DFT-r2SCAN predicts that Ba2CuF7 in C2/c has an ε$_∞$ of 2.79, a lattice contribution to the permittivity ε$_{latt}$ of 8.97, a refractive index n of 1.67, a Δn of 0.230, a below-bandgap Fresnel reflectance of 0.063 and a high-frequency polarizability α$_∞$ of 14.1 Å³ per formula unit.
DFT-r2SCAN gives triclinic CrSr$_2$N$_3$ in No. 2 an ε$_∞$ of 6.24, a lattice contribution to the permittivity ε$_{latt}$ of 9.33, a refractive index n of 2.50, a Δn of 0.421, a below-bandgap Fresnel reflectance of 0.183 and a high-frequency polarizability α$_∞$ of 14.2 Å³ per formula unit.
r2SCAN+U and HSE06 predicts that triclinic FeCaF$_6$ in No. 2 has an ε$_∞$ of 2.45, a lattice contribution to the permittivity ε$_{latt}$ of 4.37, a refractive index n of 1.56, a Δn of 0.042, a below-bandgap Fresnel reflectance of 0.048 and a high-frequency polarizability α$_∞$ of 8.57 Å³ per formula unit.
DFT-HSE06 predicts that BaCu4VO(PO4)4 in P4212 has an ε$_∞$ of 3.16, a refractive index n of 1.78, a Δn of 0.008, a below-bandgap Fresnel reflectance of 0.079 and a high-frequency polarizability α$_∞$ of 32.9 Å³ per formula unit.
DFT-r2SCAN gives triclinic Mo$_4$SrBa$_3$O$_{16}$ in No. 1 an ε$_∞$ of 3.40, a lattice contribution to the permittivity ε$_{latt}$ of 6.07, a refractive index n of 1.84, a Δn of 0.005, a below-bandgap Fresnel reflectance of 0.088 and a high-frequency polarizability α$_∞$ of 41.3 Å³ per formula unit.
DFT-r2SCAN gives tetragonal Ti$_8$SrBa$_7$O$_{24}$ in No. 107 (remark: has imaginary modes) an ε$_∞$ of 5.46, a refractive index n of 2.34, a Δn of 0.142, a below-bandgap Fresnel reflectance of 0.161, a high-frequency polarizability α$_∞$ of 73.4 Å³ per formula unit and a highest polar LO phonon frequency of 770 cm-1.
DFT-HSE06 predicts that tetragonal HgMgSi$_2$As$_4$ in No. 82 has an ε$_∞$ of 10.8, a refractive index n of 3.28, a Δn of 0.060, a below-bandgap Fresnel reflectance of 0.284 and a high-frequency polarizability α$_∞$ of 34.6 Å³ per formula unit.
r2SCAN and r2SCAN+rVV10 predicts that orthorhombic Ba$_3$Sb$_2$O in No. 55 has an ε$_∞$ of 7.89, a lattice contribution to the permittivity ε$_{latt}$ of 8.17, a refractive index n of 2.81, a Δn of 0.288, a below-bandgap Fresnel reflectance of 0.226 and a high-frequency polarizability α$_∞$ of 33.4 Å³ per formula unit.
r2SCAN+rVV10 and HSE06 gives monoclinic Ni(C$_2$H$_8$N$_2$)(C$_2$O$_4$) in No. 12 an ε$_∞$ of 2.67, a lattice contribution to the permittivity ε$_{latt}$ of 1.04, a refractive index n of 1.63, a Δn of 0.182, a below-bandgap Fresnel reflectance of 0.058 and a high-frequency polarizability α$_∞$ of 13.4 Å³ per formula unit.
DFT-HSE06 predicts that monoclinic YSiF$_7$ in No. 4 has an ε$_∞$ of 2.06, a refractive index n of 1.43, a Δn of 0.010, a below-bandgap Fresnel reflectance of 0.032 and a high-frequency polarizability α$_∞$ of 6.91 Å³ per formula unit.
DFT-HSE06 predicts that tetragonal AgLaOSe in No. 129 has an ε$_∞$ of 6.34, a refractive index n of 2.52, a Δn of 0.075, a below-bandgap Fresnel reflectance of 0.186 and a high-frequency polarizability α$_∞$ of 12.3 Å³ per formula unit.
DFT-HSE06 predicts that orthorhombic IrBa$_2$O$_5$ in No. 62 has an ε$_∞$ of 5.23, a refractive index n of 2.29, a Δn of 0.110, a below-bandgap Fresnel reflectance of 0.153 and a high-frequency polarizability α$_∞$ of 16.8 Å³ per formula unit.
DFT-HSE06 predicts that orthorhombic TiY$_2$O$_5$ in No. 62 has an ε$_∞$ of 3.84, a refractive index n of 1.96, a Δn of 0.026, a below-bandgap Fresnel reflectance of 0.105 and a high-frequency polarizability α$_∞$ of 12.4 Å³ per formula unit.
DFT-HSE06 gives La2CuFeO6 in C2/m an ε$_∞$ of 8.19, a refractive index n of 2.86, a Δn of 0.098, a below-bandgap Fresnel reflectance of 0.232 and a high-frequency polarizability α$_∞$ of 19.9 Å³ per formula unit.
r2SCAN and HSE06 gives Sr2Ir(OH)8 in P21/c an ε$_∞$ of 3.02, a lattice contribution to the permittivity ε$_{latt}$ of 5.22, a refractive index n of 1.74, a Δn of 0.030, a below-bandgap Fresnel reflectance of 0.073 and a high-frequency polarizability α$_∞$ of 17.4 Å³ per formula unit.
DFT-r2SCAN predicts that trigonal Mo$_2$ScKO$_8$ in No. 164 has an ε$_∞$ of 3.13, a lattice contribution to the permittivity ε$_{latt}$ of 5.22, a refractive index n of 1.77, a Δn of 0.075, a below-bandgap Fresnel reflectance of 0.077 and a high-frequency polarizability α$_∞$ of 20.6 Å³ per formula unit.
DFT-HSE06 predicts that LaIrF6 in Fm-3m has an ε$_∞$ of 2.20, a refractive index n of 1.48, a Δn of 0.000, a below-bandgap Fresnel reflectance of 0.038 and a high-frequency polarizability α$_∞$ of 11.0 Å³ per formula unit.
PBEsol+U gives rhombohedral MnCoO$_3$ in No. 148 an ε$_∞$ of 9.68, a lattice contribution to the permittivity ε$_{latt}$ of 6.67, a refractive index n of 3.11, a Δn of 0.367, a below-bandgap Fresnel reflectance of 0.264 and a high-frequency polarizability α$_∞$ of 8.53 Å³ per formula unit.
DFT-HSE06 predicts that O3-ScNaO$_2$ has an ε$_∞$ of 3.35, a refractive index n of 1.83, a Δn of 0.213, a below-bandgap Fresnel reflectance of 0.086 and a high-frequency polarizability α$_∞$ of 4.88 Å³ per formula unit.
DFT-HSE06 gives orthorhombic IrLi$_3$H$_6$ in No. 62 an ε$_∞$ of 3.68, a refractive index n of 1.92, a Δn of 0.061, a below-bandgap Fresnel reflectance of 0.099 and a high-frequency polarizability α$_∞$ of 9.61 Å³ per formula unit.
DFT-r2SCAN gives La3AuO6 in P2/m an ε$_∞$ of 4.82, a lattice contribution to the permittivity ε$_{latt}$ of 13.5, a refractive index n of 2.20, a Δn of 0.263, a below-bandgap Fresnel reflectance of 0.140 and a high-frequency polarizability α$_∞$ of 20.8 Å³ per formula unit.
DFT-HSE06 predicts that NaLaC₂O₆ in Pmc2₁, No. 26 has an ε$_∞$ of 2.79, a refractive index n of 1.67, a Δn of 0.127, a below-bandgap Fresnel reflectance of 0.063 and a high-frequency polarizability α$_∞$ of 10.7 Å³ per formula unit.
DFT-HSE06 gives triclinic TiSc$_2$FeO$_6$ in No. 1 an ε$_∞$ of 4.65, a refractive index n of 2.16, a Δn of 0.053, a below-bandgap Fresnel reflectance of 0.134 and a high-frequency polarizability α$_∞$ of 14.6 Å³ per formula unit.
DFT-HSE06 gives orthorhombic VIn$_3$F$_6$ in No. 58 an ε$_∞$ of 4.93, a refractive index n of 2.22, a Δn of 0.949, a below-bandgap Fresnel reflectance of 0.143 and a high-frequency polarizability α$_∞$ of 24.7 Å³ per formula unit.